Computed values

crystal & space group & system & functional & result & experiment \\
\hline
Mo2 Se7 Te1 W2 & P3m1 & neutral native Te interstitial (Teᵢ), 36-atom cell & HSEsol & calculated width of the largest electronic gap close to EF 0.648 eV; calculated energy separation between the highest filled and lowest empty states 0.648 eV & - \\
rocksalt SnSe(110) surface & - & 12.6 Å film & hybrid DFT (HSE06) & calculated smallest direct gap 1.045 eV & bulk SnSe (Pnma): smallest direct gap 1.3 eV \\